First-principles data

At the HSE06 level, rubidium at the cesium position (RbCs) in CdCsLiTe₂ (I4̄m2, #119) (1 in 9) shows a lattice parameter a of 4.660 Å, a unit-cell edge length c of 15.85 Å, an avg. dopant–NN distance (8 neighbors) of 4.007 Å and a relative change in volume per atom of -0.493 %.
According to PBEsol, a (100) surface slab of AlAu₂Ca₂ (about 15 Å thick (on the ordered crystal's own axes), with Cu for the outermost Au) has a N(E) within ~0.2 eV of EF of 0.529 states/eV per atom.
According to MACE-MPA-0 (machine-learned potential), Ta2WGe6 (C222) (remark: without LO-TO splitting) has a maximum zone-center phonon frequency (no LO-TO splitting) of 233 cm-1.
According to TM, a neutral Ta vacancy (15-fold site) in Ta4V3 (P6/mmm) (28-atom cell, V-rich) (remark: doubtful: it includes the strain energy of another functional's geometry) has a ΔEf of 5.01 eV.
At the EAM (force field) level, the (100) Cu₄Pt₃ surface (C2/m, #12) (10.4 Å film) shows a specific surface energy of 2.31 J/m^2.
According to r2SCAN+D3(BJ), neutral antisite tellurium on the tungsten sublattice (TeW) (next to 5 S and 1 Te) in ordered WS₁.₅Te₀.₅ (P2/m, #10) (24-atom cell) has an avg. 1NN radial relaxation around the defect (+ outward, − inward) of 0.208 Å and a greatest distance moved by any host atom of 0.435 Å.
At the MS-B86bl level, La8Ir3PdAu4 (R-3m) shows a N(E) within ~0.4 eV of EF of 0.564 states/eV per atom.
According to HSEsol, the (100) LaOSn surface (P4/nmm, #129) (10.1 Å film) (remark: doubtful: it includes the strain energy of another functional's geometry) has a specific surface energy of 0.77 J/m^2.
According to HISS+SOC, the (112̄0) CdSe₂TeZn₂ surface (P3m1, #156) (4.2 Å film) has a calculated bandgap of 3.37 eV.
According to r2SCAN+D3(BJ)-ATM, the (010) Mg₅O₆V surface (C2/m, #12) (9.0 Å film) has a largest single-site spin moment (m_max) of 1.909 μ_B.
At the r2SCAN+rVV10 level, the neutral aluminum vacancy (VAl) in Ag₇Al (Fm3̄m, #225) (32-atom cell, Al-rich) (remark: doubtful) shows a ΔEf of 1.33 eV.
According to HSE06+D3, BrSbTe (P3m1, #156) has a bulk modulus of 19 GPa.